amorphous In-Zn-O with In:Zn = 2:1, O atom (bonded to 3 In; 3.88 Å from the defect) at an O vacancy holding two H (charge +2; as one H on metal and a hydroxyl; the missing O was bonded to 2 In and 2 Zn; nearest metals Zn at 2.2 Å, In at 2.2 Å, Zn at 2.3 Å, In at 2.6 Å and In at 2.9 Å) by r²SCAN (remark: such values missed their lab check; a learned potential made the glass; includes a lasting rearrangement of the glass) → ¹⁷O C_Q 3.56 MHz, electric field gradient asymmetry parameter 0.42
loss of one O atom from adsorbed PF₂O to the Rh(100) surface, leaving PF₂* and O* by rev-vdW-DF2 (remark: this method missed its lab check) → activation energy from the adsorbed reactant 1.23 eV
rutile-type TiO₂ with 1 W on the Ti sublattice and 2 N on the O sublattice per 16-formula-unit cell, lowest-energy ordering among those sampled, stress-free, SG Fmm2, parent rutile axes with a ≤ b, single domain at 0 K under clamped (fixed-strain) conditions by LDA (remark: the same calculation in r2SCAN+rVV10 missed its lab check; the cell is polar, so this may be a frozen ferroelectric's response; undoped rutile TiO2 comes out much too soft) → large-signal εr (E ∥ b, ±1 MV/cm) 177, b-axis polarization induced by an electric field of 1 MV/cm 15.54 μC cm⁻², Wst (1 MV/cm, E ∥ b) 6.89 J/cm³
in-plane F diffusion at the Ir(111)/TiN(111) coincidence interface (Ti-terminated TiN), 16:13 coincidence cell, rotation angle 13.9°, TiN strained by 0.8% and 0.8% by r²SCAN (remark: this method missed its lab check; an idealized interface) → Arrhenius activation energy for diffusion along [1̄01], including any point-defect formation term 2.22 eV, Arrhenius activation energy for diffusion along [12̄1], including any point-defect formation term 2.22 eV
4H-silicon carbide, Si_C–Hᵢ complex, C k-site, spin moment 0 μB at q = +1, 1 μB at q = 0, not the ground-state structure at q = 0 but a metastable one by HSE06 (remark: one charge is never the lowest (negative U); such barriers missed their lab check, and real ones can be far lower) → electron capture barrier from Marcus theory (initial charge state +1) 0.03 eV, classical hole-capture energy barrier from the crossing of the configuration-coordinate curves, initial charge 0 0.81 eV, Marcus activation energy for hole capture by the defect in charge state 0 0.99 eV
bimolecular oxidative-addition reaction between Mo(CH₂CHCHCH₂)₂(g) and HCl(g) producing MoH(CH₂CHCHCH₂)₂Cl(g) by ωB97X-D3(BJ) (remark: a species has a lower, rearranged form) → r_Cl–H (broken bond, product geometry) 3.05 Å, Cl-H Mayer BO (cleaved bond, product) 0.00, product Mo-Cl bond length (bond formed by the reaction) 2.38 Å, MBO of the newly formed Mo–Cl bond in the product 0.94, product Mo-H bond length (bond formed by the reaction) 1.66 Å, MBO of the newly formed Mo–H bond in the product 0.87
clean Cu(111), surface Cu atom (bonded to 9 Cu, and to C of the adsorbate; 0.2 Å above the adsorbate-free surface's top heavy atom) beside the adsorbed product of the step Cu(acac)2 → Cu(acac)* + acac*, adsorbed at a surface density of 1.14 × 10¹⁴ per cm² by PBEsol ΔSCF on r2SCAN+rVV10 geometries (remark: its lab check passed, but had no case like this; the product may have lower forms) → binding energy of the Cu 2p3/2 photoemission line (zero at the Fermi level, calibrated using one measured line) 932.60 eV, ΔEB(Cu 2p3/2) relative to the substrate line -0.21 eV
(0001) surface of β-Si₃N₄ bearing 6.0 NH₂ and 6.0 NH per square nanometer, band of the N-H stretch of weakly hydrogen-bonded NH bonded to Hf and Si (one mode per cell) at the reacting site after the step N-Hf(NH2)(NMe2)2* + NH3 → N-Hf(NH2)2(NMe2)* + HNMe2 (earlier: Hf(NMe2)4 binds at N-H and loses NMe2 as HNMe2, then NH3 replaces the grafted group's NMe2 with NH2, releasing HNMe2), cell area 1.5 nm² by rev-vdW-DF2 (remark: not checked against measurements; the product may have lower forms) → per-cell infrared absorption intensity for light polarized normal to the surface 1.8 km/mol